monoclinic ZrSnGeSiO8 [Pm] by r²SCAN => density 5.791 g/cm³, mean distance to the nearest neighbour 1.882 Å, lattice constant a 4.571 Å, lattice constant b 3.006 Å, lattice constant c 9.156 Å, β of the conventional cell 91.45 °
tetragonal MgZn4Se5 [I-4], (100) surface plane, thickness t = 13.5 Å by HSEsol => calculated band gap 2.03 eV
tetragonal MgMnAu2 [P4/mmm], Ag atom occupying a Mg lattice site (Ag_Mg), 1 out of 8 by r²SCAN => density of states within about 0.4 eV of the Fermi level 0.337 states/eV per atom, spin polarisation near the Fermi level -21.48 %, net spin moment of the cell 34.86 μB, largest spin moment on one atom 4.321 μB
orthorhombic GaAl5As6 [C222], B atom occupying an Al lattice site (B_Al) (site 1 of 3), 1 out of 10 by r²SCAN => lattice constant a 5.609 Å, lattice constant b 16.78 Å, lattice constant c 5.613 Å, mean distance from the doped site to its 4 nearest neighbours 2.176 Å, change in volume per atom -3.706 %
Ca2MgS3 [P-3m1] by GW (G₀W₀@PBEsol) => calculated widest gap near the Fermi level 4.107 eV, calculated gap between filled and empty levels 4.107 eV
Cs2TlSb [Imm2], (100) surface, 9.2 Å film by HISS+SOC => calculated smallest direct gap 1.119 eV
tetragonal In2Au2Sn3 [I4mm], Ag atom occupying an In lattice site (Ag_In) (12-fold site), 1 out of 10 by GGA-PBEsol => substitution energy 0.31 eV
cubic Cu4PdO8 [F-43m] by MACE-MPA-0 (machine-learned potential) => energy of mixing from Cu5O8 and Pd5O8 in the F-43m structure 85.70 meV/atom, Poisson's ratio (Hill average) 0.452, longitudinal speed of sound in a polycrystal 4.953 km/s, transverse speed of sound in a polycrystal 1.470 km/s, elastic Debye temperature 221.1 K
CuI [P-3m1], Te substituting for I, 1 in 18 by r2SCAN+rVV10 => net spin moment of the cell 0.996 μB, largest spin moment on one atom 0.161 μB
CaIr2SiGe [I4mm], neutral Si-on-Ge antisite, 25-atom cell by r²SCAN => density of states within about 0.4 eV of the Fermi level 0.278 states/eV per atom
tetragonal Cu2InAlTe4 [I-42m], (100) surface plane, thickness t = 6.1 Å by HSE => calculated smallest direct gap 1.838 eV
cubic MoMnFeAl [F-43m] by TPSS => density of states within about 0.4 eV of the Fermi level 0.596 states/eV per atom
Mg6Bi2N [Fm-3m], (111) surface, 10.4 Å film by mTASK => ionization potential 3.07 eV
orthorhombic CdHg3S2Te2 [Amm2], neutral S on the Te site (S_Te) (next to 4 Hg), 32-atom supercell, referenced to the pure elements by GGA-PBEsol => formation energy -0.14 eV
trigonal Zr3S2Se4 [P3m1], Br atom occupying a Se lattice site (Br_Se) (site 4 of 4), 1 out of 16 by DD-RSH-CAM (remark: doubtful) => net spin moment of the cell 0.500 μB, largest spin moment on one atom 0.068 μB
tetragonal Ba2Sr2Pd [P4/mmm], neutral interstitial Ar (Ar_i), 30-atom supercell, referenced to the pure elements by r²SCAN => formation energy 1.11 eV
tetragonal Sc2RuAgC [P4/mmm], B atom occupying a C lattice site (B_C), 1 out of 6 by r²SCAN => density of states within about 0.4 eV of the Fermi level 0.527 states/eV per atom
orthorhombic Zr3GeO [Cmcm], (100) surface plane, thickness t = 5.3 Å by EV93 => density of states within about 0.2 eV of the Fermi level 0.609 states/eV per atom
Mn13Si3 [Pm-3m], neutral Si-on-Mn antisite (site 2 of 4), 32-atom cell, Si-rich by OFR2 (remark: doubtful: it includes the strain energy of another functional's geometry) => formation energy -2.27 eV
Pb7SSe5Te [Cm], neutral Se vacancy (site 2 of 5), 42-atom cell, from the pure elements by BEEF-vdW (remark: doubtful: it includes the strain energy of another functional's geometry) => formation energy 2.22 eV
indium monotelluride-II, W atom occupying an In lattice site (W_In), 1 out of 16 by GGA-PBEsol => substitution energy 2.05 eV
Ca2HfO4 [Pbam], (100) surface, 8.5 Å film by mTASK => calculated smallest direct gap 4.668 eV
tetragonal La2Pd3AlSi4 [P-4m2], neutral Si-site vacancy (V_Si) (site 1 of 3), 40-atom supercell, referenced to the pure elements by r2SCAN+SOC => formation energy 1.29 eV
monoclinic Sc2Zr2SeS5 [Pm] by SevenNet-0 (machine-learned potential) => formation energy -1.65 eV per atom